Calculated properties

Calculations on Cl trapped at a vacancy in Hf (P63/mmc) (Cl next to 5 Hf) with r2SCAN meta-GGA (remark: rough, from a coarse k-mesh) yield a relaxation volume of 5.6 Å3.

With r2SCAN meta-GGA, we obtain for the O interstitial (Oᵢ) in orthorhombic nickel monosilicide (Pnma) (another low-energy site, O next to 3 Si, host Ni displaced off lattice sites, 1.17 Å from the nearest ideal Ni site) (remark: not checked against measurements) an energy relative to the most stable r2SCAN site (O with 1 Si and 3 Ni neighbors) excluding zero-point energy of 0.01 eV.

Calculations on a substitutional Fe impurity at the Y site (FeY) in cubic yttrium sesquioxide (Y site surrounded by 6 O atoms averaging 2.28 Å away, m_tot(q = 0) = 5 μB, m_tot(q = -1) = 4 μB) with DD-r²SCAN + one-dimensional multiphonon theory with HSE06 coupling (remark: such values missed their lab check badly, and real capture can be far faster) yield a direct multiphonon electron capture cross-section at 300 K, charge state 0 of 4.3e-19 cm².

With transition-state theory with Eckart tunneling on PW6B95-D3(BJ)//ωB97X-D3(BJ), we obtain for the gas-phase reaction Mo(MeCp)(CO)(NO) + Si(NH2)(OSiH3)3 → MoH(NHSi(OSiH3)3)(MeCp)(CO)(NO) (second reactant: a molecular model of an amino group on oxide; surface modeled: silicon oxynitride) (remark: not checked against measurements; overstated, as the saddle lies below the reactants; the pair may be trapped as a complex) a log₁₀ of the second-order rate constant (cm³ molecule⁻¹ s⁻¹) in the infinite-pressure limit at 100 °C of -15.2, a log₁₀ of the second-order rate constant (cm³ molecule⁻¹ s⁻¹) in the infinite-pressure limit at 200 °C of -15.8, a log₁₀ of the second-order rate constant (cm³ molecule⁻¹ s⁻¹) in the infinite-pressure limit at 300 °C of -16.1 and a log₁₀ of the second-order rate constant (cm³ molecule⁻¹ s⁻¹) in the infinite-pressure limit at 400 °C of -16.3.

Calculations on the band of the up-and-down vibration of H bonded to three Ru (one mode per cell) at the reacting site after the step Pt(MeCp)Me3 → C9H15Pt* + H* (Pt(MeCp)Me3 dissociates at a C-H bond of the ring's methyl) on clean (0001) surface of ruthenium (supercell cross-section 1.0 nm²) with r²SCAN+rVV10 (remark: not checked against measurements; the product may have lower forms) yield an infrared intensity per cell for polarization perpendicular to the surface of 0.2 km/mol.

Calculations on the etch step (*Si)(*SiH)2Si• + CHF3(g) → (*Si)(*SiH)2SiF + CHF2(g) (the dangling bond taking F from CHF3) on hydrogen-terminated silicon (110) with one Si-H bond per top-layer atom (supercell cross-section 1.25 nm²) with HSE06-D3(BJ)//r²SCAN+rVV10 with a CCSD(T) cluster correction (remark: this method missed its lab check on barriers; semilocal DFT tends to lower or remove radicals' barriers) yield an E_act (adsorbed reactants → TS) of 1.67 eV, an E(TS) − E(separated reactants) of 1.53 eV, an energy barrier for the back reaction from the adsorbed product complex of 1.94 eV and an overall energy barrier (largest increase from any state to a subsequent one, including desorption) of 1.67 eV.

Calculations on SiH₂I₂* → SiH₂I* + I* on a RuSi(110) slab (CsCl type, Ru/Si-terminated) with a preadsorbed I coverage of 5.1 nm⁻² (cell cross-section 0.97 nm^2) with rev-vdW-DF2 (remark: this method missed its lab check on clean surfaces' barriers; the barrier may be too low, as DFT didn't follow the whole path; it binds differently on the clean surface; the clean surface's value is doubtful) yield a TS energy shift, covered minus clean surface, gas-referenced of 1.89 eV.

Calculations on an F atom (bonded to Xe) of intact adsorbed XeF2 on clean (101) face of TiO₂ in the anatase structure (adsorbate coverage of 0.86 per nm²) with PBEsol ΔSCF on r²SCAN+rVV10 geometries (remark: its lab check passed, but had no case like this; at best metastable, as a reacted form is lower; less sure, as electrons probably drifted into a level that the hole pulls down) yield a F 1s BE (vs. E_vac of the adsorbate-free surface, one-point calibration to experiment) of 690.85 eV.